First-principles data

SnS$_2$ (#227), (001) slab, slab thickness = 7.8 Å by PBEsol -> avg. NN distance r$_{NN}$ 2.513 Å, z$_{max}$ − z$_{min}$ of the slab's atomic positions 5.643 Å, shortest interatomic distance 2.463 Å
Zr2TiNbN4 (C2/m), (010) surface, 4.7 Å film by r2SCAN (remark: doubtful: it includes the strain energy of another functional's geometry) -> γ$_{surf}$ 2.76 J m-2
Cu$_2$GaBS$_4$ (#82), (100) slab, slab thickness = 10.2 Å by PBEsol -> ionisation energy 5.50 eV
marcasite-type RuSb2 (Pnnm), neutral Sb-on-Ru antisite, under -2.4% of biaxial strain in the (001) plane, 24-atom cell by PBE -> average nearest-neighbor outward relaxation at the defect site 0.257 Å, maximum atomic displacement in the host lattice 0.378 Å
Si$_2$CGe (#156), (11-20) slab, slab thickness = 3.5 Å by r2SCAN -> electron affinity (EA) 4.45 eV
K$_2$PtF$_6$ (#164), O$_\text{F}$ defect, 8.33% O-doped by PBEsol (remark: doubtful) -> length of lattice vector a 5.724 Å, length of lattice vector c 4.547 Å, average distance from the impurity site to its closest neighbour 1.846 Å, ΔV/V (per-atom volumes) 0.679 %
Sn$_2$GeSeTe$_2$ (#156) by PBE -> ΔH$_f$ -0.25 eV per atom
SnPt$_2$S$_2$Se$_4$ (#5) by HSE06@PBE -> theoretical E$_g$^dir 1.302 eV